Computed values

With a learned potential (on structures that it relaxed and DFT didn't), we obtain for Cs16Li16Co7O32C (space group #1) (ion: Li, by: vacancy, directions: 1) a diffusion barrier of lithium vacancies along the easiest route, computed with a machine-learning force field (MLFF) of 0.77 eV. Calculations on Fe16Li12SiO32 (space group #215) (ion: Li, by: vacancy, directions: 1) with a learned potential (on structures that it relaxed and DFT didn't) yield a diffusion barrier of lithium vacancies along the easiest route, computed with a machine-learning force field (MLFF) of 0.22 eV.